With DFT-LDA, we obtain for RbLiH2Br2Cl2 (space group C2, monoclinic) an electron band mass of 0.38 m0. Calculations on C6H4Br2O2Se (space group Pc, monoclinic) (under an applied pressure of 1.5 GPa) with r2SCAN+D3(BJ) (remark: doubtful) yield an electron band mass of 1.02 m0. Calculations on K2Sn4SeS7 (space group P1, triclinic) with EV93 yield an electron band mass of 0.85 m0. With GLLB-SC, we obtain for SnS2 (space group Fd-3m) an electron band mass of 0.46 m0. Calculations on KTaF6 (space group R-3m) with OFR2 (remark: doubtful) yield an electron band mass of 6.29 m0. With HSE06+D3(BJ), we obtain for C4H16Cl6N2Pt (space group Immm, orthorhombic) (uniaxially strained by -0.8% along [100]) (remark: doubtful) an electron band mass of 1.46 m0. With rMGGAC, we obtain for Pb4CdS5 (space group I4, tetragonal) an electron band mass of 0.25 m0. Calculations on C4H5N3Se5 (space group P-1, triclinic) with DFT-LDA (remark: doubtful) yield an electron band mass of 1.53 m0. Calculations on LaGaWO6 (space group P312) with GAM yield an electron band mass of 0.96 m0. Calculations on CaAt2 (space group P-3m1, trigonal) (under biaxial strain of +3% in the (0001) plane, other dimensions fixed) with MS1 yield an electron band mass of 0.24 m0. With DFT-LDA, we obtain for Na2YLaO4 (space group P2/m) an electron band mass of 0.45 m0. With rev-vdW-DF2, we obtain for CSe2 (space group Pa-3, cubic) an electron band mass of 1.78 m0. With DFT (PBEsol), we obtain for beta-quartz-type AlPO4 (-2% isotropic strain within the (0001) plane) an electron band mass of 0.54 m0. Calculations on WAlO4 (space group C2/m, monoclinic) (+2% isotropic strain within the (100) plane) with DFT (PBEsol) (remark: doubtful) yield an electron band mass of 2.24 m0. With HLE16, we obtain for Mg3Zn4Se7 (space group R3m, rhombohedral) an electron band mass of 0.25 m0. With PBEsol+U, we obtain for Sc2VPO8 (space group I-4m2) (at 1.5 GPa) an electron band mass of 1.56 m0. With r2SCAN meta-GGA, we obtain for SrZnAsH (space group R-3m, rhombohedral) an electron band mass of 0.40 m0. Calculations on Cu2PbGeS2Se2 (space group C2) with DFT-LDA yield an electron band mass of 0.71 m0. With DFT (PBEsol), we obtain for KMgBiCl6 (space group P312, trigonal) (under an applied pressure of 3 GPa) (remark: doubtful) an electron band mass of 1.09 m0. With r2SCAN+D3(BJ), we obtain for C2N2O2Se (space group Pnma, orthorhombic) (under an applied pressure of 1 GPa) an electron band mass of 2.08 m0. Calculations on Ca3SeTe2 (space group P-3m1, trigonal) (using the Ca3STe2 cell parameters) with M06-SX yield an electron band mass of 0.33 m0. Calculations on SnPtS4 (space group P3m1, trigonal) (-1% isotropic strain within the (0001) plane) with DFT-LDA yield an electron band mass of 0.53 m0. With LAK, we obtain for CdSe (space group R-3m, rhombohedral) an electron band mass of 0.17 m0. Experiment gives CdSe (P63mc) an electron mass of 0.13 m_e (mean value). Calculations on cubic CaSiO3 perovskite (space group Pm-3m, cubic) (under an applied pressure of 3 GPa) with DFT (PBEsol) yield an electron band mass of 0.39 m0.